Calculated properties

Compound; Space group; Theory; Wavelength of the dip in reflectivity [nm]; dip reflectivity R_dip [%]
YbCuGa3; C2/m; DFT-r2SCAN; 420; 50
Mg2ZrRh3; P-3m1; DFT-r2SCAN; 410; 44
W5RuIr4; P4/mmm; DFT-r2SCAN; 580; 56
Y4ScS7; Cm; DFT-r2SCAN; 650; 14
Cu5AlP; P4/mmm; DFT-r2SCAN; 490; 45
Y4AsS2; C2/m; DFT-r2SCAN; 440; 30
Zr3Si; I4/mmm; DFT-r2SCAN; 450; 48
La2MgRh4P3; P-4m2; DFT-r2SCAN; 630; 44